Simulation summary

The reaction Hf(NO3)4 → Hf(NO3)3* + NO3* on amorphous MoO₃, OH coverage 4.1 nm⁻² (native MoOx model) (1.46 nm² of surface per supercell) was studied in r2SCAN+rVV10 (remark: an unconfirmed saddle; one patch of a glass that a learned potential made), where its lower bound on the magnitude of the imaginary vibrational frequency at the transition state equals 59 cm^-1.

gaseous SiFBr3 (name: tribromofluorosilane) was studied in ωB97X-D3(BJ), where its Hirshfeld charge of the silicon atom equals 0.35 e, its Hirshfeld charge of the fluorine atom equals -0.18 e and its Hirshfeld charge on each Br atom equals -0.06 e.

Intact adsorbed TaCl5 on bare Rh(111) (coverage 1.01 per nm²) was studied in r2SCAN on r2SCAN+rVV10 geometries, where its work function of the adsorbate-covered surface equals 5.53 eV.

Hf₀.₅Zr₀.₅O₂ + 12.5 at.% Gd + 12.5 at.% Ta (cation basis), orthorhombic Pbca, antipolar (fully relaxed, single Hf₁₂Zr₁₂Gd₄Ta₄O₆₄ SQS) was studied in HSE06 on r2SCAN+rVV10 geometries (remark: not checked against measurements; 4f levels left out), where its theoretical bandgap energy (counting any defect levels) equals 5.03 eV.

Cl_i in a-In-Ga-Zn-O (In:Ga:Zn = 2:3:1) (where at charge -1 it settles as chloride, Cl forming 2.47 Å and 2.67 Å bonds to In, Fermi level at the bottom of the conduction band, ½Cl₂ as the reference state) was studied in HSE06 hybrid DFT (remark: a learned potential made the glass; not checked against measurements; one site in one model), where its energy required to form the defect in charge state -1 equals -0.42 eV.

Within r2SCAN meta-GGA, an O atom (bonded to 2 In and 2 Zn; 2.79 Å from the defect) at an O vacancy (charge 0; the missing O was bonded to 1 In, 1 Ga and 2 Zn; nearest metals Ga at 1.5 Å, In at 1.9 Å, Zn at 2.2 Å, Zn at 2.5 Å and In at 3.5 Å) in a-InGaZnO₄ (cooling rate 270 K/ps) (remark: such values missed their lab check; a learned potential made the glass) is found to have a nuclear quadrupole coupling constant C_Q of ¹⁷O of 2.33 MHz and a quadrupole asymmetry parameter η of 0.40.

A Ru substitutional on Al in AlN (charge state +1, free-carrier scattering neglected, defect concentration 1 × 10²⁰ cm⁻³) was studied in PBEsol (partly with r2SCAN force constants) + T-matrix and Boltzmann transport (remark: the same calculation in r2SCAN missed its lab check on dopants that give free carriers; the defect's scattering is probably a little low; from a small supercell, whose images affect the defect strongly), where its 300 K lattice thermal conductivity k⊥c equals 118 W m-1 K-1 and its phonon thermal conductivity parallel to the c-axis at T = 300 K equals 115 W m-1 K-1.

Within harmonic transition-state theory on RPBE//rev-vdW-DF2, the elementary step SiH₂* + * → SiH* + H* on CoSi₂(111) with Si termination is found to have a log10 of the forward rate coefficient in s⁻¹ at 200 °C of 3.6, a log10 of the forward rate coefficient in s⁻¹ at 300 °C of 5.2, a log10 of the forward rate coefficient in s⁻¹ at 400 °C of 6.3 and a log10(k_rev/s⁻¹) at 300 °C, per site at unit coverages of 1.9.

substitutional Sn at the Ni site 4.2 Å below the Al/Ni-terminated NiAl(110) surface was studied in rev-vdW-DF2 (remark: this method missed its lab check on pure metals), where its substitution energy (Sn taken from solid α-Sn, Ni returned to ferromagnetic solid Ni) equals 3.63 eV.

Within LAK on r2SCAN geometries, an O atom (bonded to 3 In and 1 Zn; 2.64 Å from the defect) at interstitial H (charge -1; as H on metal; nearest metals In at 2.0 Å, In at 2.0 Å, In at 2.3 Å, Zn at 3.0 Å and Zn at 3.0 Å) in amorphous In-Ga-Zn-O (In:Ga:Zn = 4:2:3) (remark: such values missed their lab check; a learned potential made the glass; usually not the lowest form at this charge; includes a lasting rearrangement of the glass) is found to have a nuclear quadrupole coupling constant C_Q of ¹⁷O of -2.83 MHz.

Within ωB97M-V/SMD//B3LYP-D4, HF/H₃PO₄-induced Si–O scission in Si(OH)₂F-OSiH₃ (a cluster mimicking SiO₂) in aqueous medium (associative route in 1 M pre-associated etchant with 3 extra explicit solvent waters) (remark: this method missed its lab check) is found to have a gas-phase electronic term ΔE‡_gas of the Gibbs energy of activation at 25 °C of -85.1 kJ mol⁻¹, an implicit solvation contribution to the free energy barrier at 25 °C of 59.8 kJ mol⁻¹, a ΔZPE‡ at 25 °C of 11.6 kJ mol⁻¹, a finite-temperature enthalpy correction to the Gibbs free energy barrier (without ZPVE) at 25 °C of -3.8 kJ mol⁻¹ and a -TΔS term in the Gibbs free energy barrier at 25 °C of 63.4 kJ mol⁻¹.

Within r2SCAN meta-GGA, interstitial H near the interface of nitrided SiO2 on 4H-SiC(11-20) (1.5 Å into the amorphous SiO2 from interface 2, bonded to 1 N at charge +1, bonded to 1 Si at charge -1) (remark: one site in one model; shallow levels aren't counted; its depth differs with its charge) is found to have an equilibrium charge state for EF = E_VBM of 4H-SiC of 1 e and a stable charge state at the CBM of 4H-SiC of -1 e.

Within r2SCAN ΔSCF on r2SCAN+rVV10 geometries, a C atom (in C5H6F3O2; bonded to 3 F and C) of reacted trifluoroacetylacetone (enol) (turned into C5H6F3O2 (with H from the slab, on Si)) on H-covered Si(100)-p(2×1) with all dimers doubly occupied (one H per dimer Si) (coverage 0.85 × 10¹⁴ cm⁻²) (remark: not checked against measurements; other products may be lower) is found to have a core-level C 1s binding-energy shift (relative to C bonded to 3 F and C in gaseous Htfac) of -1.57 eV, an initial-state part of the C 1s shift (relative to C bonded to 3 F and C in gaseous Htfac) of -0.20 eV and a final-state (screening) part of the C 1s shift (relative to C bonded to 3 F and C in gaseous Htfac) of -1.37 eV.

Within r2SCAN meta-GGA, Cl substituting for Si at the coincidence interface of B20 CoSi(001) with Ta-terminated WC-type TaN(0001) (solute replacing Si, d = 1.3 Å from the interface plane, solute density 1/1.54 nm⁻², coincidence cell 8:21, twist 0°, ε(TaN) = -0.5%, -1.5%) (remark: not checked against measurements; an idealized interface, with no sites tried inside the TaN; the host has moments that may be an artifact; the interface was relaxed in a higher electronic state) is found to have a solute segregation energy, referenced to a substitutional site in bulk CoSi (negative values favour segregation) of -1.91 eV.

Within rev-vdW-DF2, the band of the bend of NH bonded to two Si (the highest in wavenumber of 4 such; one mode per cell) at the reacting site after the step N-H* + Si(nPr)Cl3 → N-Si(nPr)Cl2* + HCl on β-Si3N4(0001) with 6.0 NH2 and 6.0 NH per nm² (1.5 nm² cell) (remark: such values missed their lab check in r2SCAN+rVV10; the product may have lower forms) is found to have a harmonic normal-mode frequency of 1268 cm^-1.

Within r2SCAN meta-GGA, Ni at the Σ5 (310)[001] symmetric tilt grain boundary in fcc Ag (one solute atom per 1.07 nm²) (remark: only its sign was checked against measurements) is found to have a solute-induced change in the work of separation per solute atom in the Rice-Wang model, lowest-energy site on either fracture surface (negative = embrittling) of 0.25 eV and a solute-induced change in work of separation, with the solute at its most stable site on either fracture surface of 0.04 J/m2.

Zr(NMe2)4 adsorbed on bare InP(110) (non-dissociative adsorption, θ = 0.68 nm⁻²) was studied in rev-vdW-DF2//r2SCAN+rVV10 (remark: the same calculation in r2SCAN+rVV10 missed its lab check), where its adsorbate binding energy Eb (more negative = stronger binding) equals -1.77 eV.

The reaction Hf(NMe2)4 → Hf(NMe2)3* + NMe2* (Hf(NMe2)4 = tetrakis(dimethylamido)hafnium) at a full inhibitor layer of butylphosphonic acid (bound by BuPO3H2 → PC4H10O3* + H*; 3.8 per nm²) on bare C54-TiSi₂(001) slab (supercell area 1.57 nm², p_gas = 10 Pa) was studied in transition-state theory on optB88-vdW//r2SCAN+rVV10 (remark: not checked against measurements; from a constrained structure, not a true saddle; the slab has a lower form; the top may be a constrained point on the way into the layer; with estimated vibrations), where its log10 of the rate constant from the adsorbed state in s⁻¹ at 250 °C equals -12.6.

the gas-phase ion-pair formation e⁻ + TaCl5(NMe3) → TaCl4(NMe3)⁺ + Cl⁻ + e⁻ was studied in B2GP-PLYP-D3(BJ)//ωB97X-D3(BJ) (remark: not checked against measurements), where its thermochemical onset at 0 K equals 6.49 eV.

Within BEEF-vdW on rescaled rev-vdW-DF2 geometries, the Si-terminated ZrSi₂(021) surface with one Si atom at 5.6 Å depth replaced by Pt (axes c < a < b) (remark: the same calculation in rev-vdW-DF2 missed its lab check on pure metals) is found to have a Pt_Si defect formation energy with chemical potentials from solid Pt and solid Si of 0.44 eV.

Within r2SCAN+rVV10, wurtzite Al0.83Sc0.17N with In on 4.17% of the cation sites (stress-free, one quasi-random Al38Sc8In2N48 cell) is found to have a mean in-plane Born effective charge of N (plane normal to c) of -2.65 e and a mean Born effective charge of nitrogen parallel to the c axis of -2.80 e.

wurtzite-phase Al₀.₇₅Sc₀.₂₅N in which arsenic occupies 4.17% of the anion positions (stress-free, Al₃₆Sc₁₂N₄₆As₂ SQS supercell, one configuration, monodomain) was studied in HSE06 hybrid DFT (remark: not checked against measurements), where its elastic modulus C11 equals 317 GPa, its elastic modulus C12 equals 143 GPa, its elastic modulus C13 equals 117 GPa, its elastic modulus C33 equals 264 GPa and its elastic modulus C44 equals 99 GPa.

Within PBEsol on rescaled r2SCAN geometries, an O interstitial defect in Ta₂N [P-31m] (lowest-energy site, O referenced to gas-phase O₂) (remark: not checked against measurements) is found to have a dissolution energy neglecting zero-point vibrations of -1.80 eV and an energy of dissolution (r2SCAN ZPVE included) of -1.77 eV.

Within TASK, interstitial H near the interface of SiO₂ on Si₀.₇₅Ge₀.₂₅(001) strained to Si (8.3 Å deep in Si₀.₇₅Ge₀.₂₅ (interface 1), coordination 1 Ge + 1 Si in charge state +1, 1 Si in charge state -1) (remark: one site in one model; the same calculation in HSE06 missed its lab check) is found to have a +1/-1 trap level above the Si₀.₇₅Ge₀.₂₅ valence band edge of 0.32 eV.